When Fm-3m Al(111) on R-3 MgPSe3(0001) is calculated with r2SCAN+rVV10 (remark: this method failed a lab check: work of separation), the separation work is 0.419 J m-2.
When chalcopyrite AgAlTe2(110) covered by tetragonal ZrH2(101), coincidence cell 2 is calculated with r2SCAN+rVV10 with HSE06 band edges (remark: this method failed a lab check: a barrier's change between two metals on one substrate), the Φ_Bn is 0.660 eV and the Φ_Bp is 1.30 eV.
When the InAlAs2(001)–Ni2Si interface is calculated with r²SCAN, the specific interface energy γ_i is 1.49 J m-2.
When a body-centered cubic Ta(100)/scheelite ZrGeO4(001) stack is calculated with r2SCAN+rVV10, the closest atomic contact across the interface is 2.06 angstrom and the dipole potential step across the interface is 0.0889 eV.
We ran r2SCAN+rVV10 with HSE06 band edges on Imma Zn2SnO4(001) [spinel (100)] on I-42d CuInSe2(101) and found that its valence band offset E_v(Zn2SnO4) − E_v(CuInSe2) is -1.76 eV and its conduction band offset E_c(Zn2SnO4) − E_c(CuInSe2) is 0.317 eV.
We ran r²SCAN on Zn5Hf [Cmmm] and found that its ΔE_f is -0.14 eV/atom.
We ran r²SCAN on Ti3SiC2 [P63/mmc] and found that its bulk modulus is 194 GPa. In experiments on it, the bulk modulus is 206 GPa (MAX phase).
We ran r2SCAN+rVV10 on P42/mnm RuO2(110) on P21/c La2SiO5(010) and found that its closest atomic contact across the interface is 1.96 angstrom and its dipole potential step across the interface is 0.802 eV.